Computed values

Formula & Functional & Remark & Result \\
\hline
a-Si$_{0.65}$La$_{0.35}$O$_{0.86}$N$_{0.65}$ & r²SCAN+rVV10 & a learned potential made the glass & mean Born effective charge of lanthanum 4.06 e; mean Born effective charge of nitrogen -2.49 e; mean Born effective charge of oxygen -2.16 e; mean Born effective charge of silicon 3.16 e \\
a-HfO$_2$-SiO$_2$-Y$_2$O$_3$ (30.9 mol% SiO$_2$ and 6.4 mol% Y$_2$O$_3$, balance HfO$_2$) & r²SCAN+rVV10 & a learned potential made the glass & mean Born effective charge of hafnium 4.79 e; mean Born effective charge of oxygen -2.21 e; mean Born effective charge of silicon 3.48 e; mean Born effective charge of yttrium 3.88 e \\